First-principles data

Sn5S6Te4 (space group P3m1), -0.8% biaxial strain in the (0001) plane
functional: rev-vdW-DF2
electronic density of states near the Fermi level (within about 0.4 eV): 0.422 states/eV per atom
⟨σ∥⟩ (tension positive): -0.752 GPa

Al6CoGe2 (space group P-62c)
functional: GGA-PBEsol
electronic density of states near the Fermi level (within about 0.4 eV): 0.448 states/eV per atom